With hybrid DFT (HSE06), we obtain for Pd on Hf's site in monoclinic HfO2 in P21/c (charge -3, spin 1/2, about C1 symmetry, nucleus: Hf with 7 O at 2.05 to 2.32 Å, 2.91 Å from the atom with the most spin) (remark: hardly checked against measurements for such a metal; the isotropic part lacks core polarization) an isotropic ¹⁷⁷Hf hyperfine coupling a of -4.15 MHz and an axial ¹⁷⁷Hf hyperfine coupling b (A∥ = a + 2b) of 0.23 MHz.